Calculated properties

The (11-20) facet of ScInN2 in R-3m (8.2 Å thin film) was studied in PBE, where its work function Φ equals 4.00 eV.
TiSiN2O in Cc was studied in PBEsol (remark: doubtful), where its hole effective mass (harmonic mean over directions) equals 2.223 m₀.
Within PBEsol, oxygen incorporated on the nitrogen sublattice (next to 6 Hf) in Hf3Zr2N5 in C2/m (1 of 15 replaced) is found to have a DOS within ~0.4 eV of EF of 0.320 states/eV per atom.
The (010) facet of WMo in Cmmm (13.4 Å thin film) was studied in PBEsol, where its calculated energy band gap equals 0.00 eV.
MnSe2O6 in P21/c was studied in HSE06, where its calculated maximum bandgap in the neighbourhood of the Fermi energy equals 2.932 eV, its calculated E_LUMO − E_HOMO equals 2.932 eV and its max. atomic spin moment ms equals 2.957 μ_B.
The (110) surface of CsCl-type LiPd in Pm-3m (4.2 Å film) was studied in PBEsol, where its surface energy equals 1.13 J m⁻².
Within PBE, the (001) facet of ZrTa2C3 in Immm (19.3 Å thin film) is found to have a DOS within ~0.2 eV of EF of 0.302 states/eV per atom.
The neutral vacancy in t-Te (calculated in a cell of 27 atoms) was studied in revPBE+D3(BJ), where its calculated E_LUMO − E_HOMO equals 0.000 eV.
Within rev-vdW-DF2, a two-dimensional crystal of Sb3GaSeS3Te2 in Cm (1 layer thick) is found to have a hole effective mass (harmonic mean over directions) of 0.626 m₀.
Within LAK, the (110) facet of MgV2O6 in C2/m (9.8 Å thin film) is found to have a calculated energy band gap of 2.85 eV.
Within PET-OMat-S (machine-learned potential), the (11-20) facet of NbVN2 in P-6m2 (8.6 Å thin film) is found to have a surface energy of 2.13 J m⁻².
ScV3NiN5 in Amm2 was studied in MACE-MPA-0 (machine-learned potential) (remark: doubtful: the cell and its end members may not have kept one structure), where its energy of mixing ΔE_mix (reference states: ScV4N5 and ScNi4N5, both in space group P4/mmm) equals -59.27 meV atom⁻¹.